[SevenNet-l3i5 (machine-learned potential)] Zr2CuAl (P4/mmm): Hill shear modulus = 30.81 GPa, VRH Young's modulus = 84.08 GPa, elastic tensor component C11 = 124.0 GPa, elastic tensor component C12 = 94.93 GPa, elastic tensor component C13 = 92.37 GPa, elastic tensor component C33 = 122.4 GPa
[r2SCAN] Sc4CPb2 (I4/mmm): Hill shear modulus = 50.15 GPa, VRH Young's modulus = 124.3 GPa, elastic tensor component C11 = 180.6 GPa, elastic tensor component C12 = 32.73 GPa, elastic tensor component C13 = 30.28 GPa, elastic tensor component C33 = 168.4 GPa
[PET-OMAD-S (machine-learned potential)] Pb3Se4 (C2/m, No. 12): Hill shear modulus = 10.60 GPa, VRH Young's modulus = 28.48 GPa, VRH Poisson's ratio = 0.343, polycrystalline longitudinal sound velocity = 2.428 km s⁻¹, transverse sound velocity v_t of the polycrystalline aggregate = 1.187 km s⁻¹, θ_D from elastic constants = 128.4 K
[SevenNet-0 (machine-learned potential)] CuPdSSbSe (Cmc2_1, No. 36): Hill shear modulus = 10.10 GPa, VRH Young's modulus = 28.82 GPa, VRH Poisson's ratio = 0.427, polycrystalline longitudinal sound velocity = 3.488 km s⁻¹, transverse sound velocity v_t of the polycrystalline aggregate = 1.248 km s⁻¹, θ_D from elastic constants = 153.9 K
[MACE-MPA-0 (machine-learned potential)] BiP3Y4 (Pm-3m, No. 221): Hill shear modulus = 51.81 GPa, VRH Young's modulus = 126.3 GPa, elastic tensor component C11 = 180.3 GPa, elastic tensor component C12 = 22.36 GPa, elastic tensor component C44 = 38.83 GPa, VRH Poisson's ratio = 0.219
[AM05] Ba2SnOS3 (Immm): Hill shear modulus = 24.87 GPa, VRH Young's modulus = 65.85 GPa, VRH Poisson's ratio = 0.324, polycrystalline longitudinal sound velocity = 4.393 km s⁻¹, transverse sound velocity v_t of the polycrystalline aggregate = 2.242 km s⁻¹
[r2SCAN] F6NiTl2 (P-3m1, No. 164): Hill shear modulus = 12.87 GPa, VRH Young's modulus = 34.20 GPa, elastic tensor component C11 = 60.70 GPa, elastic tensor component C12 = 31.56 GPa, elastic tensor component C13 = 19.68 GPa
[PET-OMat-S (machine-learned potential)] Ag3Co4Ni (R-3m, No. 166): Hill shear modulus = 55.69 GPa, VRH Young's modulus = 147.6 GPa, elastic tensor component C11 = 235.8 GPa, elastic tensor component C12 = 107.4 GPa, elastic tensor component C13 = 84.52 GPa, elastic tensor component C33 = 244.3 GPa